Calculations on Ti2CoVSi2 [R3m] with MN15-L yield a density of states within about 0.2 eV of the Fermi level of 0.220 states/eV per atom, a spin polarisation near the Fermi level of -37.92 % and a largest spin moment on one atom of 2.047 μB. With HISS, we obtain for Ni2AgCu5 [C2/m] ((010) biaxial strain, ε∥ = +2%, ε⊥ = 0) a density of states within about 0.2 eV of the Fermi level of 0.214 states/eV per atom, a spin polarisation near the Fermi level of -7.87 % and a largest spin moment on one atom of 0.966 μB. With HSE06, we obtain for Ta3WS6 [R3] (under uniaxial strain of +2.4% in the [11-20] direction, other dimensions fixed) a density of states within about 0.2 eV of the Fermi level of 0.400 states/eV per atom. With PBEsol+SOC, we obtain for full-Heusler MnCo2Si (+2.4% (001) biaxial strain) a density of states within about 0.2 eV of the Fermi level of 0.313 states/eV per atom, a largest spin moment on one atom of 2.956 μB and a largest orbital moment on one atom, in size of 0.028 μB. As measured, unstrained MnCo2Si (L21, Fm-3m) has an ordered moment of 3.6 μB (for Mn). Calculations on Sc6Ga2N [Fm-3m] with LDA yield a density of states within about 0.2 eV of the Fermi level of 0.838 states/eV per atom. Calculations on ScPt3Ge [P4mm] with PBEsol+U yield a density of states within about 0.2 eV of the Fermi level of 0.367 states/eV per atom. With r2SCAN, we obtain for NaUS4 [R-3m] a density of states within about 0.2 eV of the Fermi level of 0.733 states/eV per atom, an elastic constant C11 of 56.55 GPa, an elastic constant C12 of 112.2 GPa, an elastic constant C13 of 18.60 GPa, an elastic constant C33 of 29.18 GPa and an elastic constant C44 of 12.29 GPa. Calculations on ScCr2Ge2 [I4/mmm] (-0.5% (001) biaxial strain) with SOGGA yield a density of states within about 0.2 eV of the Fermi level of 0.511 states/eV per atom, a largest spin moment on one atom of 1.901 μB, an energy relative to the unstrained cell of 0.603 meV/atom and a mean in-plane stress, positive in tension of -0.940 GPa. Calculations on WMoRuNi [Pmm2] (-1.6% strain applied along the [010] axis) with rSCAN yield a density of states within about 0.2 eV of the Fermi level of 0.924 states/eV per atom and a mean Fermi velocity of 3.462 10⁵ m/s. With r2SCAN, we obtain for Hf3Zr3PdSb2 [P-62m] ((0001) biaxial strain, ε∥ = +4.5%, ε⊥ = 0) a density of states within about 0.2 eV of the Fermi level of 0.529 states/eV per atom, an energy relative to the unstrained cell of 75.95 meV/atom and a mean in-plane stress, positive in tension of 11.39 GPa. With MN12-SX, we obtain for hcp Fe [P63/mmc] (sheared by +2.4% between the [11-20] and [1-100] axes) (remark: doubtful: the differences between the cells may be largely numerical noise or rounding) a density of states within about 0.2 eV of the Fermi level of 0.730 states/eV per atom and a mean Fermi velocity of 6.203 10⁵ m/s. Calculations on Mn3Sn [Fm-3m] (under uniaxial strain of -4.5% in the [001] direction, other dimensions fixed) with r2SCAN+rVV10 (remark: not the ground state) yield a density of states within about 0.2 eV of the Fermi level of 0.766 states/eV per atom, a mean Fermi velocity of 3.802 10⁵ m/s, a spin polarisation near the Fermi level of -49.92 % and a largest spin moment on one atom of 3.786 μB. Experimentally, unstrained Mn3Sn (phase not stated) has an ordered moment of 3 μB (for Mn, approximate, non-collinear 120 degree order). With BLYP, we obtain for MoO2 [C2/m] a density of states within about 0.2 eV of the Fermi level of 0.391 states/eV per atom, a spin polarisation near the Fermi level of 33.43 % and a largest spin moment on one atom of 1.869 μB. Calculations on hexagonal close-packed Al (-0.8% strain applied along the [0001] axis) with r2SCAN+D3(BJ) yield a density of states within about 0.2 eV of the Fermi level of 0.384 states/eV per atom and a mean Fermi velocity of 14.91 10⁵ m/s. Calculations on HfMnIr2Co2Al2 [P-4m2] with SOGGA yield a density of states within about 0.2 eV of the Fermi level of 0.199 states/eV per atom, a spin polarisation near the Fermi level of 90.97 % and a largest spin moment on one atom of 3.079 μB. Calculations on Y2CuGe6 [Amm2] (+1% strain applied along the [010] axis) with PBEsol yield a density of states within about 0.2 eV of the Fermi level of 0.231 states/eV per atom, an energy relative to the unstrained cell of 0.718 meV/atom and a uniaxial stress, positive in tension of 1.306 GPa.